Simulation summary

Calculations on MgMo2O7 [P21/c] with r2SCAN+U yield an energy of formation of -2.19 eV/atom.
Calculations on LaAs<sub>2</sub>P<sub>3</sub> [P2<sub>1</sub>/m] with r2SCAN+rVV10 yield a net moment of 0.00 μB/atom.
Calculations on Ruddlesden–Popper Ba<sub>3</sub>Sn<sub>2</sub>O<sub>7</sub> with HSE06 yield a calculated band gap of 3.63 eV.
Calculations on Y<sub>2</sub>Sc<sub>3</sub>Rh<sub>2</sub> [C2/m] with r2SCAN yield a density of 5.35 g/cm³, an energy above competing phases of 27 meV/atom, a cohesive energy of 5.06 eV/atom and a states at Fermi level of 0.97 per eV per atom.